Calculated properties

tetragonal bismuth copper oxyselenide (space group No. 129), temperature: 600, bands: hse06, carriers: holes, doping: 19
functional: AMSET without the carriers' screening of phonons (r2SCAN's bands fitted to HSE06's, with spin-orbit coupling)
thermoelectric power from AMSET for 10¹⁹ holes/cm³ at 600 K: 502 uV/K
p-type PF_max (AMSET, 600 K): 16.4 μW/(cm K²)
maximum p-type power factor along the best axis at 600 K from AMSET: 23.7 μW/(cm K²)
AMSET peak σS² along the most favorable axis divided by σS² along the least favorable axis at equal p-type doping and 600 K: 9.6
peak p-type ZT at 600 K with an assumed lattice thermal conductivity: 0.64

stannite-type CdCu₂SiTe₄, temperature: 600, bands: hse06, carriers: holes, doping: 19
functional: AMSET without the carriers' screening of phonons (r2SCAN's bands fitted to HSE06's, with spin-orbit coupling)
thermoelectric power from AMSET for 10¹⁹ holes/cm³ at 600 K: 356 uV/K
p-type PF_max (AMSET, 600 K): 25.5 μW/(cm K²)
maximum p-type power factor along the best axis at 600 K from AMSET: 25.9 μW/(cm K²)
AMSET peak σS² along the most favorable axis divided by σS² along the least favorable axis at equal p-type doping and 600 K: 1.0
peak p-type ZT at 600 K with an assumed lattice thermal conductivity: 0.88